{"formula": "MgAl2O4 with an amorphous structure", "case": "one Ne atom", "xc": "transition-state theory on r²SCAN+rVV10", "remark": "not checked against measurements; a learned potential made the glass; uncertain by an order of magnitude or more; a real film may be far more permeable", "log10 of the permeability in mol/(m s Pa) (dilute gas, 25 °C, median over 5 cells)": -55.0, "log10 of the permeability in mol/(m s Pa) (dilute gas, 200 °C, median over 5 cells)": -39.9, "log10 of the permeability in mol/(m s Pa) (dilute gas, 400 °C, median over 5 cells)": -32.3}
{"formula": "HfZrO4", "sg": "Pc", "case": "La on Hf's site next to interstitial H, polar orthorhombic phase, Hf and Zr in alternate (001) planes, charge 0", "xc": "r2SCAN meta-GGA", "Bader charge of O (one atom 1.2 Å from the defect's centre) [e]": -1.36, "Bader charge of O (one atom 2.1 Å from the defect's centre) [e]": -1.35, "Bader charge of O (one atom 2.3 Å from the defect's centre) [e]": -1.33, "Bader charge of O (one atom 2.5 Å from the defect's centre) [e]": -1.30, "Bader charge of Zr (one atom 2.7 Å from the defect's centre) [e]": 2.65, "Bader charge of O (one atom 2.8 Å from the defect's centre) [e]": -1.31}
{"formula": "amorphous InGaZnO_x (In/Ga/Zn molar ratio 1/2/1)", "case": "Ga atom (bonded to 4 O; 3.40 Å from the defect) (the lower in shift of 2 such) at an O vacancy (charge +2; the missing O was bonded to 1 In, 1 Ga and 1 Zn; nearest metals Ga at 1.9 Å, Zn at 2.1 Å, In at 3.0 Å, In at 3.1 Å and In at 3.4 Å)", "xc": "r2SCAN meta-GGA", "remark": "not checked against measurements; a learned potential made the glass; the structure isn't a minimum in HSE06; includes a lasting rearrangement of the glass; without the cell's charged background, about 0.2 eV higher per unit of positive charge; with the core hole its sign may differ", "initial-state Ga 1s binding-energy shift (relative to its element's mean in the defect-free film) [eV]": 0.43, "initial-state Ga 1s binding-energy shift (relative to the same atom without the defect) [eV]": -0.18}
{"formula": "monoclinic zirconium dioxide", "sg": "P2_1/c, #14", "case": "V(O)-Nb(Zr) pair, charge -2, spin 1/2, on the O site with 4 Zr at a mean 2.21 Å, about C1 symmetry, nucleus: Zr with 7 O at 2.05 to 2.28 Å, 3.47 Å from the atom with the most spin", "xc": "r²SCAN on HSE06 geometries", "net spin on the atom (in its Voronoi cell) [electrons]": 0.002}